- pristine (111) facet of Al, ordered monolayer of the amine C12H27N (R-NH2 → RNH2*, R = dodecyl), molecules packed at 4.84 per nm², 1 to a cell: rev-vdW-DF2 (remark: this kind of calculation missed its lab check; such tilts were far too large) inclination of the molecular tails to the surface normal 35 degrees
- bare Co(0001), ordered monolayer of the alcohol C10H5F17O (R-OH → RO* + ½ H2, R = 1H,1H,2H,2H-perfluorodecyl), 2.72 molecules per nm², 1 per cell: rev-vdW-DF2 (remark: this kind of calculation missed its lab check; such tilts were far too large) inclination of the molecular tails to the surface normal 48 degrees